DFT results

N12 predicts that a P-on-Te substitution (P_{Te}) (next to 2 Cu and 2 Zr) in Cu2ZrTe3 (space group C2/m) (1 in 12) (remark: doubtful: it includes the strain energy of another functional's geometry) has a substitutional energy of 0.62 eV.
HSE06 predicts that a Rh-on-Ag substitution (Rh_{Ag}) in alpha′-Ag3In (space group Pm-3m) (1 in 24) has a substitutional energy of -0.35 eV.
r2SCAN gives a Pt-on-Cu substitution (Pt_{Cu}) (site 1 of 3) in AuCu6Sn5 (space group P-6m2) (1 in 18) (remark: doubtful) a substitutional energy of -1.33 eV.
HSE06 gives a C-on-O substitution (C_{O}) (4-fold site) in Ca2Ga2O5 (space group Ima2) (1 in 20) a substitutional energy of 8.10 eV.
r2SCAN predicts that Ni substituting for Pt in BaPtCu (space group P-6m2) (1 in 8) has a substitutional energy of 1.88 eV.
PET-OMat-S (machine-learned potential) gives Ni substituting for Pd in Sc2Pd2Ag (space group P4/mbm) (1 in 12) a substitutional energy of 0.69 eV.
LDA gives a Cd-on-Pt substitution (Cd_{Pt}) in moncheite (platinum ditelluride) (1 in 9) (remark: doubtful: it includes the strain energy of another functional's geometry) a substitutional energy of 1.34 eV.
optB88-vdW predicts that a Ti-on-Zr substitution (Ti_{Zr}) in Hf3Zr3FeBi2 (space group P31m) (1 in 9) (remark: doubtful: it includes the strain energy of another functional's geometry) has a substitutional energy of 0.34 eV.
HSE06 predicts that Mo substituting for V in V6WSi (space group Pm-3) (1 in 24) has a substitutional energy of 0.10 eV.
LDA gives an Al-on-Zn substitution (Al_{Zn}) in zinc gallate (ZnGa2O4) (space group Imma) (1 in 4) (remark: doubtful: it includes the strain energy of another functional's geometry) a substitutional energy of -2.74 eV.
optB86b-vdW predicts that Ag substituting for Rh in V3RhAu (space group I4mm) (1 in 5) (remark: doubtful: it includes the strain energy of another functional's geometry) has a substitutional energy of 1.16 eV.
HSE06 predicts that a F-on-B substitution (F_{B}) in hexagonal magnesium diboride (1 in 48) has a substitutional energy of -1.69 eV.